Cu2BiSbS4 (Pmn21) | HSEsol (remark: doubtful: it includes the strain energy of another functional's geometry) | energy of mixing from CuBiS2 and CuSbS2 in the Pnma structure: 1.567 meV/atom
monoclinic Cu4BiSb3S8 (Pm, No. 6) | HSEsol (remark: doubtful: it includes the strain energy of another functional's geometry) | energy of mixing from CuBiS2 and CuSbS2 in the Pnma structure: 1.420 meV/atom